Simulation summary

fluorinated (001)-oriented m-HfO2 slab with 7.6 bridge-bonded F atoms per nm², O atom (bonded to H and C; donating an H bond to O) of intact adsorbed acetic acid, surface concentration Γ = 0.95 nm⁻² by PBEsol ΔSCF on r²SCAN+rVV10 geometries (remark: its lab check passed, but had no case like this; one of several forms of this termination; the surface is metastable, as it has a lower form) -> O 1s core-level binding energy (CLBE, from the surface's pre-adsorption vacuum level, aligned to one measured peak) 539.22 eV, ΔBE(O 1s) vs. the substrate peak 2.70 eV
hydroxylated wurtzite ZnO(0001), with 5.6 bridging OH per nm², surface O atom (bonded to 2 Zn, and to Zn of the adsorbate; 0.2 Å above the adsorbate-free surface's top heavy atom) beside the adsorbed product of the step O-ZnMe* + H2O → O-Zn(OH)* + CH4 (earlier: ZnMe2 binds at O-H and loses Me as CH4), coverage 0.92 per nm² by PBEsol ΔSCF on r²SCAN+rVV10 geometries (remark: its lab check passed, but had no case like this; the slab has an unscreened polarization field; the slab's own field lowers the top's lines by roughly 0.2 eV against the substrate's; the product may have lower forms) -> O 1s core-level binding energy (CLBE, from the surface's pre-adsorption vacuum level, aligned to one measured peak) 532.80 eV, ΔBE(O 1s) vs. the substrate peak -0.72 eV
trimethylsilylated α-cristobalite SiO2(101) (2.4 OSiMe3/nm², 2.4 OH/nm²), O atom (in C5H5F3O2; bonded to H and C; donating an H bond to O) of reacted trifluoroacetylacetone (enol) (turned into C6H8F3O2 (with CH3 from the slab, on Si)), surface concentration Γ = 0.61 nm⁻² by HSE06 ΔSCF on r²SCAN+rVV10 geometries (remark: its lab check passed, but had no case like this; one of several forms of this termination; other products may be lower) -> O 1s core-level binding energy (CLBE, from the surface's pre-adsorption vacuum level, aligned to one measured peak) 538.12 eV, ΔBE(O 1s) vs. the substrate peak 0.89 eV
bare, unpassivated (100) TiN, O atom (bonded to Mo, and to Ti of the surface) of intact adsorbed MoOCl4, surface concentration Γ = 0.86 nm⁻² by PBEsol ΔSCF on r²SCAN+rVV10 geometries (remark: its lab check passed, but had no case like this; partly dissociated, with a bond stretched by over 18%; may be in another magnetic state) -> O 1s core-level binding energy relative to E_F (calibrated against one experimental peak) 529.57 eV